When the (111) surface of Ga3LiNi2 (space group P4/mmm) (spin-unpolarized) is calculated with DFT-r2SCAN, the vacuum work function is 4.1 eV.
We ran DFT-r2SCAN on the (021) surface of VW (space group Cmmm) and found that its vacuum work function is 3.8 eV.
When the (001) surface of C8Hf4MgNb6Sn4 (space group P2/m) is calculated with DFT-r2SCAN, the vacuum work function is 4.1 eV.
We ran DFT-r2SCAN on the (010) surface of AcGeIn (space group Cmcm) and found that its vacuum work function is 2.7 eV.
When the (10-10) surface of AlNZr2 MAX phase is calculated with r2SCAN+rVV10, the vacuum work function is 3.7 eV.
We ran r2SCAN+rVV10 on the (0001) surface of AlGeLaTe (space group P-3m1) and found that its vacuum work function is 6.0 eV.
When the (001) surface of CuGeMg (space group P4/nmm) is calculated with DFT-r2SCAN, the vacuum work function is 4.1 eV.
We ran r2SCAN+rVV10 on the (001) surface of BiHf2RbTa5 (space group P4/nmm) and found that its vacuum work function is 2.0 eV.
We ran DFT-r2SCAN on the (11-22) surface of YZr2 (space group P6/mmm) and found that its vacuum work function is 3.4 eV.
When the (110) surface of B2Ru5Ti3 (space group P4/mbm) is calculated with DFT-r2SCAN, the vacuum work function is 3.8 eV.
We ran DFT-r2SCAN on the (201) surface of Mo2Si6V (space group C222) and found that its vacuum work function is 4.5 eV.
We ran DFT-r2SCAN on the (110) surface of AlFe3Rh2 (space group P4/mmm) and found that its vacuum work function is 4.8 eV.
When the (100) surface of Al12Cd4Mg13 (space group I-43m) is calculated with DFT-r2SCAN, the vacuum work function is 4.1 eV.
When the (10-10) surface of PtPb (space group P63/mmc) is calculated with DFT-r2SCAN, the vacuum work function is 4.1 eV.
When the (10-11) surface of Hf4Ir2MnRe (space group R-3m) (spin-unpolarized) is calculated with DFT-r2SCAN, the vacuum work function is 3.6 eV.
When the (101) surface of KNi2P4 (space group I4/mmm) (spin-unpolarized) is calculated with DFT-PBEsol, the vacuum work function is 3.1 eV.
We ran DFT-r2SCAN on the (011) surface of NaFePt2 (space group Pnma) and found that its vacuum work function is 3.0 eV.
When the (02-21) surface of Al3FeTi2 (space group R-3m) is calculated with DFT-r2SCAN, the vacuum work function is 4.2 eV.
We ran DFT-r2SCAN on the (11-22) surface of AlCo2Nb (space group P63/mmc) and found that its vacuum work function is 4.0 eV.
When the (001) surface of CaOs2Si2 (space group I4/mmm) is calculated with DFT-r2SCAN, the vacuum work function is 2.4 eV.
We ran DFT-r2SCAN on the (112) surface of Ir2Si (space group Pnma) and found that its vacuum work function is 5.0 eV.
When the (203) surface of Ba2InO3ScSn (space group P4/nmm) is calculated with DFT-r2SCAN, the vacuum work function is 2.6 eV.
When the (001) surface of CuMgTe3Zn (space group C2/m) is calculated with r2SCAN+rVV10, the vacuum work function is 6.5 eV.
We ran DFT-r2SCAN on the (01-12) surface of CNb2 (space group P-3m1) and found that its vacuum work function is 3.6 eV.
We ran DFT-r2SCAN on the (103) surface of LiRu4Ta3 (space group I4/mmm) and found that its vacuum work function is 3.8 eV.
When the (001) surface of Co4FeGe (space group Cmme) is calculated with DFT-r2SCAN, the vacuum work function is 4.5 eV.
Measurements on Al3Ta (phase not stated) find a work function of 3 eV (1500 K, approximate). When the (112) surface of D022 Al3Ta is calculated with DFT-r2SCAN, the vacuum work function is 4.4 eV.
We ran DFT-r2SCAN on the (10-10) surface of FeGa (space group R-3m) and found that its vacuum work function is 4.5 eV.
When the (110) surface of LiNiTb4 (space group P4/mcc) is calculated with DFT-r2SCAN, the vacuum work function is 3.0 eV.
When the (018) surface of B6V5 (space group Pmma) is calculated with DFT-r2SCAN, the vacuum work function is 4.7 eV.
When the (22-1) surface of Zr5O2 (space group C2/c) is calculated with DFT-r2SCAN, the vacuum work function is 3.6 eV.
When the (102) surface of Ag2AlZr3 (space group P4/mmm) is calculated with DFT-r2SCAN, the vacuum work function is 4.0 eV.